Q: What does RPBE on rescaled r2SCAN geometries give for a pair of substitutional copper (replacing molybdenum) and interstitial hydrogen atoms in Mo (molybdenum) (Im-3m, cubic) (supercell, N_sites = 108) (remark: not checked against measurements)?
A: The E_bind for the most energetically favourable geometry found (positive if bound) is 0.347 eV.